{"compound": "orthorhombic Zr4SiC2", "space_group": "Cmcm, No. 63", "method": "GGA-PBEsol", "remark": "doubtful: it relaxed to a cell whose proportions differ from the given one's by over 8%", "density of states within about 0.4 eV of the Fermi level [states/eV per atom]": 0.493}